SmAu3Al7 (R-3c), (0001) face, top layer 3 Al, then Au3Al by DFT (r2SCAN) => workfunction 4.4 eV
bulk 2H-MoS2, interstitial sodium (Na_i) diffusion, q = +1 by hybrid DFT (HSE06) (remark: r2SCAN's barrier changed by -0.16 eV from the smaller supercell to the larger, so it may not be converged in the cell's size) => (0 0 1) in-plane migration barrier 1.07 eV
NaZnP (P4/nmm), iron substituting for zinc by DD-RSH-CAM => (+1/0) charge transition level above the VBM 0.14 eV, (+1/0) charge transition level below the CBM 2.01 eV
BaAl2Te4 (P4/nbm), tellurium vacancy, in the growth regime where the defect forms most readily by r²SCAN+rVV10 with HSE06 band edges (remark: further charges may be stable) => formation energy for EF in the middle of the band gap 1.80 eV
Y6TeO12 (R-3), interstitial H, in the growth that favours it most by r²SCAN with HSE06 band edges (remark: further charges may be stable) => formation energy for EF in the middle of the band gap 0.62 eV
alpha-Al2O3 (R-3c), F on O's site next to interstitial H by PBE0 => complex binding energy for F_O[+1] + H_i[+1] ⇌ (F_O–H_i)[+2] (positive = bound) -0.13 eV, complex binding energy for F_O[+1] + H_i[-1] ⇌ (F_O–H_i)[0] (positive = bound) 0.99 eV, complex binding energy for F_O[-1] + H_i[-1] ⇌ (F_O–H_i)[-2] (positive = bound) 0.58 eV
Ba0.25Ca0.75Al4 (I4/mmm), random solid solution by DFT (r2SCAN) => average volume per atom 22 Å^3/atom
CaN (C2/m), (001) face, top layer Ca, then N, from the bulk band edges by hybrid DFT (HSE06) => valence band maximum below the vacuum level 2.0 eV
baddeleyite-type HfO2, aluminum substituting for hafnium complexed with magnesium substituting for hafnium by PBE0 (remark: the host may rearrange around Al_Hf–Mg_Hf(0)) => complex binding energy for Al_Hf[0] + Mg_Hf[0] ⇌ (Al_Hf–Mg_Hf)[0] (positive = bound) 1.11 eV
wurtzite ZnO (P63mc), Li on Zn's site next to N on O's site by hybrid DFT (HSE06) (remark: shallow levels aren't counted) => lowest stable charge state q_min -1 e
SrP15 (P-1), (1-13) face, top layer 3 P, then a half layer of P, 2 P, P, 3 P, a half layer of P and Sr by r²SCAN+rVV10 => mean in-plane tensile surface stress 0.1 N/m
Li2CaGeO4 (I-42m), (100) surface, ending in 2 O over Li2CaGe by DFT (r2SCAN) => outward shift δz of outer O atoms with respect to mid-slab -0.07 Å
AlTi2O5 (Cmcm), (001) face, top layer Ti, then O by DFT (r2SCAN) => outward shift δz of outer Ti atoms with respect to mid-slab -0.38 Å
BiVSbO6 (C2/c), (110) surface, ending in VSb over 4 O, from the bulk band edges by hybrid DFT (HSE06) => electron affinity (EA) 4.0 eV
BiSc6S4 (Cmcm), (100) surface, ending in BiSc6S4 over BiSc6S4 by DFT (r2SCAN) => specific surface energy 1.1 J/m^2
NaMo6Cl13 (P-1), (100) surface, ending in Na over Cl, from the bulk band edges by hybrid DFT (HSE06) => valence band maximum below the vacuum level 7.0 eV